DFT results

r2SCAN meta-GGA predicts that MnFe₂CuN in P4/mmm, #123 has a volume of 11.3 Å³/atom.
r2SCAN meta-GGA gives TaCu₅Au₄ in P4/mmm, #123 a volume of 14.5 Å³/atom.
r2SCAN+U predicts that K₂NpI₂Cl₄ in I4/mmm, #139 has a volume of 36.1 Å³/atom.
r2SCAN meta-GGA predicts that YCu₂AgP₂ in P-3m1, #164 has a volume of 16.4 Å³/atom.
r2SCAN meta-GGA gives ordered Mg₀.₂Zn₀.₈Ag in P4/mmm, #123 a volume of 16.0 Å³/atom.
r2SCAN+U+rVV10 gives PbMn₂I₆ in C2/m, #12 a volume of 37.1 Å³/atom.
r2SCAN+rVV10 gives Tl2Ce2MnS6 in C2/m a volume of 27.1 Å³/atom.
r2SCAN+U predicts that PbMnPuO5 in P-1 has a volume of 15.7 Å³/atom.
r2SCAN meta-GGA predicts that Zr5N6 in C2/m has a volume of 12.9 Å³/atom.
r2SCAN+rVV10 predicts that Sr3BiP in Pnma has a volume of 36.9 Å³/atom.
r2SCAN meta-GGA predicts that CaAuZnAl2 in I4mm has a volume of 19.6 Å³/atom.
r2SCAN+U gives Ba₂LaFe₂O₇ in I4/mmm, #139 a volume of 13.7 Å³/atom.
r2SCAN+rVV10 gives Ba₃RhZn in Pmmn, #59 a volume of 37.4 Å³/atom.
r2SCAN meta-GGA gives LaMgIr in Pnma, #62 a volume of 22.4 Å³/atom.
r2SCAN+U predicts that Na₂PbNpBr₈ in P2/m, #10 has a volume of 34.6 Å³/atom.
r2SCAN+rVV10 gives CsNa₂CrS₄ in I-42m, #121 a volume of 27.1 Å³/atom.
r2SCAN meta-GGA predicts that Ca2IrCuAl4 in Amm2 has a volume of 19.5 Å³/atom.
r2SCAN meta-GGA gives YTaO₂(TeO₃)₂ in Cmce, #64 a volume of 13.9 Å³/atom.
r2SCAN meta-GGA gives Sc₂HfB₆ in P6/mmm, #191 a volume of 10.0 Å³/atom.
r2SCAN+rVV10 predicts that CaLaY₂Bi₄ in P2/m, #10 has a volume of 33.1 Å³/atom.
r2SCAN meta-GGA predicts that Ti₄CoPd in P4/mmm, #123 has a volume of 15.2 Å³/atom.
r2SCAN meta-GGA predicts that ordered BaAg₂Sn₀.₅Ge₁.₅ in P-4m2, #115 has a volume of 24.0 Å³/atom.
r2SCAN meta-GGA gives K3Ac2BiO6 in C2/m a volume of 19.1 Å³/atom.
r2SCAN meta-GGA gives La₄Y₃ScS₈ in R-3m, #166 a volume of 22.8 Å³/atom.
r2SCAN meta-GGA gives Y2CrAlC in P4/mmm a volume of 19.5 Å³/atom.
r2SCAN meta-GGA predicts that SmAu₂Al₂ in P4/nmm, #129 has a volume of 19.8 Å³/atom.
r2SCAN meta-GGA gives Pd2Ag3Au in P-3m1 a volume of 16.4 Å³/atom.
r2SCAN meta-GGA gives Sc8CP3Se4 in R-3m a volume of 18.8 Å³/atom.
r2SCAN meta-GGA gives LaNiAl₄ in Pmma, #51 a volume of 18.3 Å³/atom.
r2SCAN meta-GGA gives Mg₄PdPt in C2/m, #12 a volume of 17.6 Å³/atom.
r2SCAN meta-GGA predicts that Nb₂VMo₅ in I4/mmm, #139 has a volume of 15.8 Å³/atom.
r2SCAN meta-GGA predicts that Li₃Sc₂US₆ in C2/m, #12 has a volume of 19.2 Å³/atom.